DFT results

* tetragonal Ca2HgNAs (P4/mmm), with the lattice vectors of Ca2HgNSb: PBEsol mean nearest-neighbour (NN) spacing 2.534 angstrom, average nearest-neighbor distance at the 12-coordinate As site 3.347 angstrom